DFT results

Crystal  Space group  Method  Average volume per atom [Å³/atom]
GaIn3  Cmcm  r2SCAN  24.3